Formula & Symmetry & Functional & Remark & Result \\
\hline
tetragonal ZnIrGe & P4/nmm & r2SCAN meta-GGA & - & elastic constant (C11) 241 GPa; elastic constant (C12) 97.3 GPa; elastic constant (C13) 105 GPa; elastic constant (C33) 279 GPa; elastic constant (C44) 50.8 GPa; elastic constant (C66) 94.2 GPa \\
(C6H8N2)(C6Br2F4) & P-1 & r2SCAN+rVV10 & - & elastic constant (C11) 14.8 GPa; elastic constant (C12) 12.1 GPa; elastic constant (C13) 13.4 GPa; elastic constant (C22) 23.1 GPa; elastic constant (C23) 12.2 GPa; elastic constant (C33) 24.0 GPa \\
monoclinic HgNO$_{4}$H & P2$_{1}$/c & r2SCAN+rVV10 & elastically unstable & elastic constant (C11) 75.7 GPa; elastic constant (C12) 31.4 GPa; elastic constant (C13) 31.9 GPa; elastic constant (C22) 71.1 GPa; elastic constant (C23) 30.4 GPa; elastic constant (C33) 50.6 GPa \\
monoclinic Ta$_{2}$TeSe$_{2}$ & P2$_{1}$/m & r2SCAN meta-GGA & - & elastic constant (C11) 124 GPa; elastic constant (C12) 36.9 GPa; elastic constant (C13) 49.6 GPa; elastic constant (C22) 127 GPa; elastic constant (C23) 60.4 GPa; elastic constant (C33) 125 GPa \\